Calculated properties

Within SevenNet-0 (machine-learned potential), Au₂CdGeS₃Se (Cm) is found to have an E_f of -0.3 eV/atom.
Within SG4, Ba₂MgRh (R3m) is found to have an E_f of -0.1 eV/atom.
MoS₃SeTi (P3m1) was studied in r2SCAN+D3(BJ), where its E_f equals -1.2 eV/atom.
Within DFT-HSE06, RuNiCu4 (P4/mmm) is found to have an E_f of 0.2 eV/atom.